Calculated properties

Crystal, System, Theory, Remark, Result
(001)-oriented polar orthorhombic Hf0.5Zr0.5O2 (space group Pca2_1) between short-circuited (110)-oriented molybdenum electrodes, "8 cation planes thick, ordered alloy, bcc Mo strained to fit the film, abrupt single-domain model, polarization counted from cubic fluorite, with W in place of all the outermost cations and 1 O added for each outermost cation at its top interface, polarized away from the top interface", PBEsol with a finer k-mesh on r2SCAN+rVV10 geometries, the same calculation in HSE06 missed its lab check; the film became distorted at an interface, conduction-band offset from the electrode Fermi level (P away from the interface) 1.92 eV; n-type SBH (polarization into the interface) 1.24 eV; Schottky barrier for holes ΦBp (P away from the contact) 2.14 eV; Φp (P pointing toward the interface) 2.82 eV
(111)-oriented polar orthorhombic Hf0.5Zr0.5O2 (space group Pca2_1) between short-circuited (0001)-oriented ruthenium electrodes, "6 cation planes thick, ordered alloy, hcp Ru strained to fit the film, abrupt single-domain model, polarization counted from cubic fluorite, with Y in place of all the outermost cations and 1/2 O removed for each outermost cation at its top interface, polarized away from the top interface", PBEsol on r2SCAN+rVV10 geometries, the same calculation in HSE06 missed its lab check, conduction-band offset from the electrode Fermi level (P away from the interface) 2.23 eV; n-type SBH (polarization into the interface) 1.71 eV; Schottky barrier for holes ΦBp (P away from the contact) 1.78 eV; Φp (P pointing toward the interface) 2.30 eV
short-circuited SrMoO3(001)/wurtzite Al0.67Sc0.33N(0001)/SrMoO3(001) capacitor with SrO-terminated electrodes, "8 cation planes thick, ordered alloy with zigzag chains of the rarer cation, cubic perovskite SrMoO3 strained to fit the film, abrupt single-domain model", PBEsol with a finer k-mesh on r2SCAN+rVV10 geometries, "the same calculation in HSE06 missed its lab check; an electrode reconstructed; sensitive to spin; carriers spilled into the film in r2SCAN+rVV10, so barriers and fields reflect a pinned band edge, not the interface", conduction-band offset from the electrode Fermi level (P away from the interface) 1.54 eV; n-type SBH (polarization into the interface) -0.84 eV; Schottky barrier for holes ΦBp (P away from the contact) 0.25 eV; Φp (P pointing toward the interface) 2.62 eV
(001)-oriented polar orthorhombic Hf0.5Zr0.5O2 (space group Pca2_1) between short-circuited (111)-oriented silver electrodes, "tFE = 8 cation layers, ordered alloy, Ag (FCC) strained to match the FE, single domain, abrupt metal/FE interfaces, P = 0 for cubic fluorite", RPBE on r2SCAN+rVV10 geometries, the same calculation in HSE06 missed its lab check, conduction-band offset from the electrode Fermi level (P away from the interface) 1.69 eV; n-type SBH (polarization into the interface) 1.86 eV; Schottky barrier for holes ΦBp (P away from the contact) 2.47 eV; Φp (P pointing toward the interface) 2.30 eV
(001)-oriented polar orthorhombic Hf0.5Zr0.5O2 (space group Pca2_1) between short-circuited (110)-oriented tungsten electrodes, "8 cation planes thick, ordered alloy, bcc W strained to fit the film, abrupt single-domain model, polarization counted from cubic fluorite, with 1/2 O removed and 1/2 N added for each outermost cation at its top interface, polarized toward the top interface", RPBE on r2SCAN+rVV10 geometries, the same calculation in HSE06 missed its lab check, conduction-band offset from the electrode Fermi level (P away from the interface) 1.34 eV; n-type SBH (polarization into the interface) 1.07 eV; Schottky barrier for holes ΦBp (P away from the contact) 2.83 eV; Φp (P pointing toward the interface) 3.09 eV
tetragonal-phase (P4mm) KNbO3(001) with VO2-terminated SrVO3(001) top and bottom contacts shorted together, "17-cation-layer film, KO termination, SrVO3 (cubic perovskite) strained to the film lattice, abrupt monodomain model", RPBE on r2SCAN+rVV10 geometries, "the same calculation in HSE06 missed its lab check; sensitive to the k-mesh; sensitive to spin; carriers spilled into the film in r2SCAN+rVV10, so barriers and fields reflect a pinned band edge, not the interface", conduction-band offset from the electrode Fermi level (P away from the interface) -0.02 eV; n-type SBH (polarization into the interface) -0.21 eV; Schottky barrier for holes ΦBp (P away from the contact) 1.66 eV; Φp (P pointing toward the interface) 1.85 eV
short-circuited V(001)/PbTiO3(001)/V(001) capacitor with a tetragonal P4mm film, "16 cation planes thick, ending in TiO2 below and PbO above, bcc V strained to fit the film, abrupt single-domain model, polarized away from the top interface", PBEsol on r2SCAN+rVV10 geometries, "the same calculation in HSE06 missed its lab check; the electrode is strained by up to 7.9%; sensitive to the k-mesh; carriers spilled into the film in r2SCAN+rVV10, so barriers and fields reflect a pinned band edge, not the interface", conduction-band offset from the electrode Fermi level (P away from the interface) 0.00 eV; n-type SBH (polarization into the interface) -0.32 eV; Schottky barrier for holes ΦBp (P away from the contact) 1.67 eV; Φp (P pointing toward the interface) 1.98 eV
short-circuited TaN(111)/Al0.75Y0.25N(0001)/TaN(111) capacitor with a wurtzite film and Ta-terminated electrodes, "idealized single-domain stack with sharp interfaces, film of 8 cation planes with minority cations ordered in zigzag chains, its in-plane lattice imposed on TaN (NaCl prototype)", TASK on r2SCAN+rVV10 geometries, the same calculation in HSE06 missed its lab check; the electrode is strained by up to 7.8%; an electrode reconstructed, conduction-band offset from the electrode Fermi level (P away from the interface) 1.71 eV; n-type SBH (polarization into the interface) 2.11 eV; Schottky barrier for holes ΦBp (P away from the contact) 2.60 eV; Φp (P pointing toward the interface) 2.20 eV
tetragonal-phase (P4mm) PbTiO3(001) with SrO-terminated SrRuO3(001) top and bottom contacts shorted together, "21-cation-layer film, TiO2 termination, SrRuO3 (cubic perovskite) strained to the film lattice, abrupt monodomain model", r2SCAN+rVV10, "the same calculation in HSE06 missed its lab check; sensitive to spin; carriers spilled into the film in r2SCAN+rVV10, so barriers and fields reflect a pinned band edge, not the interface", conduction-band offset from the electrode Fermi level (P away from the interface) 1.59 eV; n-type SBH (polarization into the interface) -0.18 eV; Schottky barrier for holes ΦBp (P away from the contact) 0.35 eV; Φp (P pointing toward the interface) 2.12 eV
a shorted capacitor of monoclinic (P21/c) HfO2 (001) between W(110) electrodes, "8 cation planes thick, clamped to the polar phase's lattice, twofold axis a along the polar phase's long axis, bcc W strained to fit the film, abrupt single-domain model", PBEsol on r2SCAN+rVV10 geometries, the same calculation in HSE06 missed its lab check, n-type Schottky barrier height ΦBn (mean of the two interfaces) 1.04 eV; p-type SBH (average of both contacts) 2.99 eV
a shorted capacitor of polar (Pca21) HfO2 (001) between Ti-ended TiN(111) electrodes, "8 cation planes thick, rock-salt TiN strained to fit the film, abrupt single-domain model, polarization counted from cubic fluorite", TASK on r2SCAN+rVV10 geometries, the same calculation in HSE06 missed its lab check, conduction-band offset from the electrode Fermi level (P away from the interface) 1.58 eV; n-type SBH (polarization into the interface) 1.56 eV; Schottky barrier for holes ΦBp (P away from the contact) 4.27 eV; Φp (P pointing toward the interface) 4.29 eV
short-circuited Pt(001)/PbTiO3(001)/Pt(001) capacitor with a tetragonal P4mm film, "21 cation planes thick, ending in TiO2, fcc Pt strained to fit the film, abrupt single-domain model", TASK on r2SCAN+rVV10 geometries, the same calculation in HSE06 missed its lab check, conduction-band offset from the electrode Fermi level (P away from the interface) 1.12 eV; n-type SBH (polarization into the interface) 0.58 eV; Schottky barrier for holes ΦBp (P away from the contact) 1.42 eV; Φp (P pointing toward the interface) 1.96 eV
tetragonal-phase (P4mm) BaTiO3(001) with SrO-terminated SrRuO3(001) top and bottom contacts shorted together, "21-cation-layer film, TiO2 termination, SrRuO3 (cubic perovskite) strained to the film lattice, abrupt monodomain model", PBEsol with a finer k-mesh on r2SCAN+rVV10 geometries, the same calculation in HSE06 missed its lab check; a band edge may be pinned at the Fermi level, conduction-band offset from the electrode Fermi level (P away from the interface) 0.91 eV; n-type SBH (polarization into the interface) 0.13 eV; Schottky barrier for holes ΦBp (P away from the contact) 0.90 eV; Φp (P pointing toward the interface) 1.67 eV
short-circuited Al(111)/wurtzite Al0.67Sc0.33N(0001)/Al(111) capacitor, "8 cation planes thick, ordered alloy with zigzag chains of the rarer cation, fcc Al strained to fit the film, abrupt single-domain model, with 1/3 O added for each outermost cation at its top interface, polarized away from the top interface", LDA on r2SCAN+rVV10 geometries, the same calculation in HSE06 missed its lab check; an electrode reconstructed, conduction-band offset from the electrode Fermi level (P away from the interface) 1.47 eV; n-type SBH (polarization into the interface) 0.66 eV; Schottky barrier for holes ΦBp (P away from the contact) 1.05 eV; Φp (P pointing toward the interface) 1.86 eV
a shorted capacitor of tetragonal (P4mm) BaTiO3 (001) between VN(001) electrodes, "17 cation planes thick, ending in BaO, rock-salt VN strained to fit the film, abrupt single-domain model", HSE06 band edges on the r2SCAN+rVV10 line-up, "this method missed its lab check; carriers spilled into the film in r2SCAN+rVV10, so barriers and fields reflect a pinned band edge, not the interface", conduction-band offset from the electrode Fermi level (P away from the interface) -0.03 eV; n-type SBH (polarization into the interface) 0.44 eV; Schottky barrier for holes ΦBp (P away from the contact) 3.37 eV; Φp (P pointing toward the interface) 2.90 eV
a shorted capacitor of wurtzite Al0.67Sc0.33N (0001) between Ta(110) electrodes, "8 cation planes thick, ordered alloy with zigzag chains of the rarer cation, bcc Ta strained to fit the film, single domain", PBEsol on r2SCAN+rVV10 geometries, the same calculation in HSE06 missed its lab check; the electrode is strained by up to 5.2%; an interface reacted, conduction-band offset from the electrode Fermi level (P away from the interface) 0.67 eV; n-type SBH (polarization into the interface) 0.74 eV; Schottky barrier for holes ΦBp (P away from the contact) 2.16 eV; Φp (P pointing toward the interface) 2.08 eV
(001)-oriented ferroelectric KNbO3 film (P4mm) sandwiched between short-circuited iridium-terminated IrAl(001) electrodes, "ferroelectric thickness 17 cation layers, KO terminal planes, CsCl-structure IrAl contacts strained to match the film, ideally abrupt interfaces, one domain", LDA on r2SCAN+rVV10 geometries, "the same calculation in HSE06 missed its lab check; the electrode is strained by up to 6.1%; sensitive to the k-mesh; carriers spilled into the film in r2SCAN+rVV10, so barriers and fields reflect a pinned band edge, not the interface", conduction-band offset from the electrode Fermi level (P away from the interface) 0.33 eV; n-type SBH (polarization into the interface) -0.34 eV; Schottky barrier for holes ΦBp (P away from the contact) 1.19 eV; Φp (P pointing toward the interface) 1.85 eV
a shorted capacitor of wurtzite Al0.75Sc0.25N (0001) between Zr-ended ZrB2(0001) electrodes, "8 cation planes thick, ordered alloy with zigzag chains of the rarer cation, AlB2-type ZrB2 strained to fit the film, abrupt single-domain model", RPBE on r2SCAN+rVV10 geometries, "the same calculation in HSE06 missed its lab check; carriers spilled into the film in r2SCAN+rVV10, so barriers and fields reflect a pinned band edge, not the interface", conduction-band offset from the electrode Fermi level (P away from the interface) -0.02 eV; n-type SBH (polarization into the interface) 1.79 eV; Schottky barrier for holes ΦBp (P away from the contact) 3.91 eV; Φp (P pointing toward the interface) 2.10 eV
short-circuited TiN(111)/AlN(0001)/TiN(111) capacitor with a wurtzite film and Ti-terminated electrodes, "12 cation monolayers, single-domain state, abrupt contacts to rs-TiN strained onto the film", HSE06 band edges on the r2SCAN+rVV10 line-up, this method missed its lab check; sensitive to spin, conduction-band offset from the electrode Fermi level (P away from the interface) 2.21 eV; n-type SBH (polarization into the interface) 2.58 eV; Schottky barrier for holes ΦBp (P away from the contact) 3.47 eV; Φp (P pointing toward the interface) 3.09 eV
short-circuited TiN(111)/Ga0.67Sc0.33N(0001)/TiN(111) capacitor with a wurtzite film and Ti-terminated electrodes, "t = 8 cation layers, cation-ordered alloy (minority species in zigzag chains), TiN (B1) strained to lattice-match the film, monodomain state", LDA on r2SCAN+rVV10 geometries, the same calculation in HSE06 missed its lab check; an interface reacted, conduction-band offset from the electrode Fermi level (P away from the interface) 1.18 eV; n-type SBH (polarization into the interface) 0.51 eV; Schottky barrier for holes ΦBp (P away from the contact) 1.87 eV; Φp (P pointing toward the interface) 2.54 eV
short-circuited SrVO3(001)/wurtzite AlN(0001)/SrVO3(001) capacitor with VO2-terminated electrodes, "8 cation layers thick, cubic perovskite SrVO3 strained to match the film, single domain with abrupt interfaces", r2SCAN+rVV10, the same calculation in HSE06 missed its lab check; an electrode reconstructed; sensitive to spin, conduction-band offset from the electrode Fermi level (P away from the interface) 3.44 eV; n-type SBH (polarization into the interface) 1.82 eV; Schottky barrier for holes ΦBp (P away from the contact) 1.44 eV; Φp (P pointing toward the interface) 3.06 eV
short-circuited Pt(111)/wurtzite Al0.67Sc0.33N(0001)/Pt(111) capacitor, "tFE = 8 cation layers, ordered alloy (minority-cation zigzag chains), Pt (fcc) strained to the FE, abrupt interfaces, single domain", TASK on r2SCAN+rVV10 geometries, the same calculation in HSE06 missed its lab check, conduction-band offset from the electrode Fermi level (P away from the interface) 2.36 eV; n-type SBH (polarization into the interface) 2.73 eV; Schottky barrier for holes ΦBp (P away from the contact) 1.63 eV; Φp (P pointing toward the interface) 1.26 eV
"shorted FeCAP made of (001)-oriented Pca21 Hf0.5Zr0.5O2 and (111)-oriented, titanium-terminated TiN electrodes", "8 cation planes thick, ordered alloy, rock-salt TiN strained to fit the film, abrupt single-domain model, polarization counted from cubic fluorite, with 1/2 O removed for each outermost cation at its top interface, polarized away from the top interface", RPBE on r2SCAN+rVV10 geometries, the same calculation in HSE06 missed its lab check; the film became distorted at an interface, conduction-band offset from the electrode Fermi level (P away from the interface) 0.91 eV; n-type SBH (polarization into the interface) 0.45 eV; Schottky barrier for holes ΦBp (P away from the contact) 3.22 eV; Φp (P pointing toward the interface) 3.68 eV
a shorted capacitor of tetragonal (P4mm) KNbO3 (001) between Ag(001) electrodes, "16 cation planes thick, ending in NbO2 below and KO above, fcc Ag strained to fit the film, abrupt single-domain model, polarized toward the top interface", spin-polarized r2SCAN+rVV10 on geometries relaxed without spin, "the same calculation in HSE06 missed its lab check; sensitive to the k-mesh; carriers spilled into the film in r2SCAN+rVV10, so barriers and fields reflect a pinned band edge, not the interface", conduction-band offset from the electrode Fermi level (P away from the interface) -0.60 eV; n-type SBH (polarization into the interface) 0.64 eV; Schottky barrier for holes ΦBp (P away from the contact) 2.59 eV; Φp (P pointing toward the interface) 1.35 eV